formula  space group  case  functional  remark  result  expt.
tetragonal HfVS4  P-4m2, No. 115  -  TPSS  -  mean density of states in a window of roughly ±0.2 eV centred on E_F 0.540 states/eV per atom; spin polarization P close to the Fermi level 77.54 %; highest spin moment of any atom 1.376 μ_B  -
W3PtSi5  Imm2  on the lattice of W3GeSi5  GGA-PBE  -  mean density of states in a window of roughly ±0.2 eV centred on E_F 0.567 states/eV per atom  -
B2 CoFe  -  -  PBE+rVV10L  -  mean density of states in a window of roughly ±0.2 eV centred on E_F 0.710 states/eV per atom; average electron speed at the Fermi level 3.886 10⁵ m/s; spin polarization P close to the Fermi level -56.64 %; highest spin moment of any atom 2.789 μ_B  ordered moment 2.9 μB (for Fe)
monoclinic HfPtS2Te2  Pm, No. 6  under biaxial strain of -1% in the (001) plane  r2SCAN+rVV10  -  mean density of states in a window of roughly ±0.2 eV centred on E_F 0.162 states/eV per atom  -
TiSSe  -  free-standing 2D crystal  BLYP  -  mean density of states in a window of roughly ±0.2 eV centred on E_F 0.250 states/eV per atom  -
tetragonal InBSb2  P-4m2, No. 115  under biaxial strain of -1% in the (001) plane  GGA-PBEsol  -  mean density of states in a window of roughly ±0.2 eV centred on E_F 0.158 states/eV per atom  -
hexagonal Ni6Ge2P  P-62m, No. 189  under biaxial strain of +1% in the (0001) plane  r²SCAN  -  mean density of states in a window of roughly ±0.2 eV centred on E_F 0.216 states/eV per atom  -
tetragonal gadolinium cuprate  I4/mmm, No. 139  -  GGA-PBE  doubtful  mean density of states in a window of roughly ±0.2 eV centred on E_F 0.107 states/eV per atom; spin polarization P close to the Fermi level 4.29 %  -